Computed values

At the BEEF-vdW level, Cu_Ir in AlCoIrTi [F-43m] (1/8 substitution) (remark: doubtful: the average over energy may be far from the value at the Fermi level itself, and can even change the other way) shows a near-EF spin polarization of 42.22 %.
At the GGA-PBEsol level, Al5Cu2Ni2Co(110) surface [P4mm] (thickness t = 6.1 Å) shows a near-EF spin polarization of -5.64 % and a highest spin magnetic moment among all atomic sites of 0.242 Bohr magnetons.
At the GGA-PBEsol level, Ni4MnGe(100) surface [C2/m] (thickness t = 3.7 Å) shows a near-EF spin polarization of -40.28 % and a highest spin magnetic moment among all atomic sites of 3.160 Bohr magnetons.
At the HSE level, V_P^0 in Co4CaP2 [P42/mnm] (28-site supercell) shows a near-EF spin polarization of 8.62 % and a highest spin magnetic moment among all atomic sites of 2.049 Bohr magnetons.
At the mBEEF level, Pt_Ir in ZnCoIrZr [F-43m] (1/8 substitution) shows a near-EF spin polarization of -16.17 % and a highest spin magnetic moment among all atomic sites of 1.220 Bohr magnetons.
At the HSE level, Ti_Mn in Cu3Au-type Pt3Mn (1/8 substitution) shows a near-EF spin polarization of 10.58 %, a net spin magnetic moment per cell of 35.67 Bohr magnetons and a highest spin magnetic moment among all atomic sites of 4.331 Bohr magnetons.
According to r²SCAN, the (11-20) surface of La2CoNiO6 [R-3] (8.1 Å film) (remark: doubtful) has a near-EF spin polarization of -23.05 %.
According to GGA-PBEsol, a neutral Cu-on-U antisite in UCu5 [F-43m] (24-atom cell) has a near-EF spin polarization of 56.73 %.
According to LDA+U, Co2TmGe2(100) surface [I4/mmm] (thickness t = 3.9 Å) has a near-EF spin polarization of 16.22 % and a highest spin magnetic moment among all atomic sites of 1.046 Bohr magnetons.
At the DFT-LDA level, Co(0001) surface [R-3m] (thickness t = 6.7 Å) (remark: doubtful) shows a near-EF spin polarization of -79.09 %.
According to r²SCAN, Ni_Cu in CuIrMg2O6 [R3] (1/4 substitution) has a near-EF spin polarization of 19.82 %, a net spin magnetic moment per cell of 0.589 Bohr magnetons and a highest spin magnetic moment among all atomic sites of 1.316 Bohr magnetons.
At the r2SCAN+rVV10 level, Fe_Cu in Ir4Cu3CaO12 [Im-3] (1/6 substitution) shows a near-EF spin polarization of 38.86 %, a net spin magnetic moment per cell of 1.102 Bohr magnetons and a highest spin magnetic moment among all atomic sites of 2.619 Bohr magnetons.
According to r2SCAN+rVV10, Fe4ZnMnO8 [F-43m] has a near-EF spin polarization of 40.09 % and a highest spin magnetic moment among all atomic sites of 4.208 Bohr magnetons.
According to HSE, RhIrMnHf(110) surface [F-43m] (thickness t = 6.6 Å) (remark: doubtful) has a near-EF spin polarization of -41.87 %.
At the r²SCAN level, V_Ag^0 in IrAg2F6 [P-31m] (27-site supercell) (remark: doubtful) shows a near-EF spin polarization of -78.55 %.
According to r²SCAN, Al4Co8Sc3Zr [Pm-3m] (remark: doubtful) has a near-EF spin polarization of 12.08 %.
According to GGA-PBEsol, Ta_Zr in Ni9ZrMg2 [R-3m] (1/4 substitution) (remark: doubtful) has a near-EF spin polarization of -8.21 %, a net spin magnetic moment per cell of 4.307 Bohr magnetons and a highest spin magnetic moment among all atomic sites of 0.145 Bohr magnetons.
At the r²SCAN level, Co_Ni (site 3 of 3) in Ni9Y2La [C2/m] (1/27 substitution) shows a near-EF spin polarization of -31.79 % and a highest spin magnetic moment among all atomic sites of 1.653 Bohr magnetons.
At the r²SCAN level, Mn_Ti (site 1 of 2) in AlZn2PdPt2Ti3 [Amm2] (doped with 16.7% manganese) shows a near-EF spin polarization of 3.10 %, a net spin magnetic moment per cell of 1.926 Bohr magnetons and a highest spin magnetic moment among all atomic sites of 4.094 Bohr magnetons.
According to GGA-PBEsol, BiPdDy [F-43m] has a near-EF spin polarization of -88.99 %.
According to rVV10, Ta2WVS8 [P-6m2] has a near-EF spin polarization of -12.89 % and a highest spin magnetic moment among all atomic sites of 0.864 Bohr magnetons.
At the r²SCAN level, Fe_Co in Ga3Co2Sr [Cmcm] (1/8 substitution) shows a near-EF spin polarization of -24.14 % and a highest spin magnetic moment among all atomic sites of 2.622 Bohr magnetons.
At the GGA-PBEsol level, Sr2TiRuO6 [Fm-3m] shows a near-EF spin polarization of -47.16 % and a highest spin magnetic moment among all atomic sites of 1.143 Bohr magnetons.
According to GGA-PBEsol, the (0001) surface of GdCd3 [P63/mmc] (7.4 Å film) has a near-EF spin polarization of -58.31 % and a highest spin magnetic moment among all atomic sites of 7.027 Bohr magnetons.
At the GGA-PBEsol level, a (010)-oriented slab of Ga2PtCa (t ≈ 10 Å, outermost Ca atoms replaced with Eu) shows a near-EF spin polarization of 37.76 % and a highest spin magnetic moment among all atomic sites of 6.809 Bohr magnetons.
According to GGA-PBEsol, Li_Fe in L21 FeCo2Si (1/8 substitution) (remark: doubtful) has a near-EF spin polarization of -54.06 %.
At the r²SCAN level, Ni_Co in Al5Cu2CoRu2 [P4mm] (1/4 substitution) shows a near-EF spin polarization of 0.22 % and a highest spin magnetic moment among all atomic sites of 0.866 Bohr magnetons.
According to vdW-DF-cx, NiPdPtCo(100) surface [I-4m2] (thickness t = 5.6 Å) (remark: doubtful) has a near-EF spin polarization of -72.70 %.
According to mBEEF, Fe6Ho2BC3 [P-6m2] has a near-EF spin polarization of -64.62 % and a highest spin magnetic moment among all atomic sites of 3.575 Bohr magnetons.
At the GGA-PBEsol level, V_Al^0 in AlPtCoMn [F-43m] (32-site supercell) (remark: doubtful: two programs disagree under PBEsol) shows a near-EF spin polarization of 46.85 %.
At the HSE12s level, the (100) surface of Fe3Pt4Ni2 [C2/m] (7.8 Å film) (remark: doubtful) shows a near-EF spin polarization of -20.33 %.
At the GGA-PBEsol level, GaCu2Mn(110) surface [Fm-3m] (thickness t = 4.1 Å) (remark: doubtful) shows a near-EF spin polarization of -16.36 %.